Calculated properties

Formula; Case; Method; Remark; Result
a shorted capacitor of polar (Pca21) Hf0.5Zr0.5O2 (111) between Ir(111) electrodes; 6 cation planes thick, ordered alloy, fcc Ir strained to fit the film, abrupt single-domain model, polarization counted from cubic fluorite, with 1/2 O removed and 1/2 F added for each outermost cation at its top interface, at the top electrode; TASK on r2SCAN+rVV10 geometries; "the same calculation in r2SCAN+rVV10 missed its lab check; includes any change in the interface's bonding"; change in electron barrier height on polarisation reversal (pointing away from the electrode minus towards it) -0.25 eV
amorphous SiOCN with 11% H (modelled as Si40O40N18C10H14); reaction Si-N + CH3OH → Si-OCH3 + H-N of one molecule with one Si-N bond, at one 1.74 Å bond picked as typical, with the attacked Si bonded to 2 O and 2 N, and the leaving N to 3 Si at angles of 107° and 124° to the bond, in the product; r2SCAN+rVV10; the glass is a bond-switching model; "Bader atomic charge Q of the attacked silicon centre 3.21 e; Bader charge on the leaving N atom -1.99 e; net Bader charge on the reacting molecule's O -1.44 e; Bader charge q(H) of the transferred atom 0.45 e"
amorphous Ga-Zn oxide (Ga:Zn = 1:1); "Zn atom (neighbours O at 2.07, 2.10, 2.10 and 2.27 Å; H at 1.66 Å; nearest metal Ga at 3.04 Å; 1.66 Å from the defect) at interstitial H (charge -1; as H on metal; nearest metals Zn at 1.7 Å, Zn at 1.7 Å, Ga at 3.1 Å, Ga at 3.2 Å and Ga at 3.4 Å)"; LAK ΔSCF on r2SCAN geometries; "not checked against measurements; a learned potential made the glass; usually not the lowest form at this charge; without the cell's charged background, about 0.2 eV higher per unit of positive charge"; Zn 2p BE shift vs. mean Zn BE of the defect-free film -0.41 eV
bare Mo(110); "band of the rock of CH3 bonded to Si (mixed with the rock of CH3 bonded to Mo and Si; the higher in wavenumber of 2 such; one mode per cell) at the reacting site before the step F* + SiMe3* → SiMe3F (earlier: SiMe3F dissociates at its bond to F), 1.1 nm² cell"; PBEsol; not checked against measurements; IR intensity per cell with the field normal to the surface 0.2 km/mol